DFT results

With r2SCAN meta-GGA, we obtain for a neutral nickel-on-ruthenium antisite defect (next to 1 Ni, 5 Ru and 7 Ta) in orthorhombic NiRu6Ta5 (space group Immm, orthorhombic) (24-atom supercell, elemental reference states) a formation energy E_f of 0.64 eV.